DFT results

Calculations on WHfVO₆ (P2) with DFT-PBEsol yield a calculated density of 4.365 g cm⁻³, a mean distance to the closest neighbouring atom of 1.830 angstrom, an a-axis length of 5.578 angstrom, a cell length b of 6.791 angstrom, a unit cell dimension c of 5.656 angstrom and a β (conventional cell) of 115.3 degrees. Calculations on LuAlTa₂O₈ (Cmmm) with DFT-HSE06 yield a computed electronic band gap of 4.07 eV. Calculations on Cr₃Si (Pm3̄n) ((111) biaxial strain, ε = -1%) with OFR2 yield a computed electronic band gap of 0.00 eV. In experiments on unstrained Cr3Si (A15, Pm-3n), the band gap is 0 eV (metallic, no gap). With MACE-MPA-0 (machine-learned potential), we obtain for Na2TlInBr4 (P2/m) (remark: without LO-TO splitting) an ω_max(Γ) of 141 cm⁻¹.